Computed values

Within DFT-PBE, Al2NP (space group P3m1, #156) (+2.4% [1-100] uniaxial strain) is found to have a mean transverse strain of -0.552 %.
Within DFT-PBE, InGaPSb (space group Pmm2, #25) (-1.2% (100) biaxial strain) is found to have a lowest optical phonon at the zone centre (negative if imaginary) of 53.34 cm⁻¹.
Within DFT-PBEsol, Pb2CGe (space group R3m, #160) is found to have a density of states within about 0.2 eV of the Fermi level of 0.392 states/eV per atom and a mean Fermi velocity of 8.852 10⁵ m/s.
Within PET-OMAD-S (machine-learned potential), ordered ZnS0.5Se0.5 (space group P-4m2, #115) is found to have a volume of 20.7 Å³ per atom.
Within DFT-PBE, NaCdP (space group P63mc) is found to have a lowest optical phonon at the zone centre (negative if imaginary) of 22.43 cm⁻¹.
Within DFT-PBE, Tb11Cr4In9 (space group Cmmm, #65) is found to have a volume of 25.2 Å³ per atom.
Na2V3Cl8 (space group R-3m, #166) was studied in DFT-PBE (remark: not the ground state), where its volume equals 23.8 Å³ per atom.
Within r²SCAN+rVV10, HfTaC2 (space group P-4m2) is found to have a volume of 14.7 Å³ per atom.
YPbPTe (space group P4/mmm) was studied in DFT-PBE, where its shear modulus (Hill average) equals 34.36 GPa, its Young's modulus (Hill average) equals 86.29 GPa, its elastic constant C11 equals 112.1 GPa, its elastic constant C12 equals 56.28 GPa, its elastic constant C13 equals 13.81 GPa and its elastic constant C33 equals 138.2 GPa.
Within SevenNet-l3i5 (machine-learned potential), CuSnO3 (space group R32) is found to have a formation energy of -1.07 eV per atom.
Within DFT-PBEsol, Na2HCl (space group R-3m, #166) (+0.5% (10-10) biaxial strain) is found to have a computed band gap of 3.87 eV.
TiO2(B) (space group C2/m) (-1.2% biaxial strain in the (010) plane) was studied in optB88-vdW, where its electron effective mass equals 2.12 electron masses. When unstrained TiO2 (anatase, I41/amd) is measured, the electron mass is 1 m_e (smallest effective mass, slightly oxygen-deficient).
Ge2SbScS5 (space group P3m1) was studied in rev-vdW-DF2, where its electron effective mass equals 0.77 electron masses.
Pb2TiSnO6 (space group P4/mmm) was studied in MACE-MPA-0 (machine-learned potential) (remark: without LO-TO splitting), where its highest zone-center phonon equals 704 cm⁻¹.
Within DFT-PBE, ordered In0.75Al0.25N (space group R3m, #160) (+1.6% (0001) biaxial strain) is found to have a strain normal to the (0001) plane of -0.871 %.
Within MACE-MPA-0 (machine-learned potential), TiHf2NbO8 (space group P2, #3) is found to have a lowest optical phonon at the zone centre (negative if imaginary) of 80.69 cm⁻¹.
Within SevenNet-l3i5 (machine-learned potential), HfZr2TiO8 (space group P-42m, #111) (+1.5% [001] uniaxial strain) is found to have an energy relative to the unstrained cell of 2.104 meV/atom and a uniaxial stress, positive in tension of 3.970 GPa.
Within DFT-PBE, Hf4ZnSi (space group I422, #97) is found to have a lattice constant a of 6.616 Å, a lattice constant c of 5.258 Å, a density of 11.65 g/cm³, a mean distance to the nearest neighbour of 2.761 Å, a shortest distance from Zn to its first shell of neighbours of 2.629 Å and a longest distance from Zn to its first shell of neighbours of 2.827 Å.
HfZrTi2O8 (space group C222, #21) was studied in DFT-HSE06, where its computed band gap equals 3.69 eV.
Within r²SCAN+D3(BJ), MgCd2ZnS4 (space group P3m1, #156) (remark: doubtful: it includes the strain energy of another functional's geometry) is found to have a formation energy of -1.07 eV per atom.
ordered In0.5Al0.5Sb (space group Ima2, #46) was studied in DFT-PBEsol, where its density equals 5.022 g/cm³, its mean distance to the nearest neighbour equals 2.708 Å, its lattice constant a equals 8.966 Å, its lattice constant b equals 8.966 Å and its lattice constant c equals 12.68 Å.
Within optB88-vdW, SnCuO2 (space group P4mm, #99) (remark: without LO-TO splitting) is found to have a highest zone-center phonon of 511 cm⁻¹.
Within DFT-PBE, CuSbTe2 (space group R3m, #160) is found to have a formation energy of 0.10 eV per atom.
Within DFT-r2SCAN, ordered GeS0.5Te0.5 (space group P4/nmm, #129) (pressure: 3 GPa) is found to have a lattice constant a of 3.993 Å, a lattice constant c of 11.29 Å, a density of 5.623 g/cm³, a mean distance to the nearest neighbour of 2.623 Å and a mean distance from the Ge site to its 6 nearest neighbours of 2.830 Å.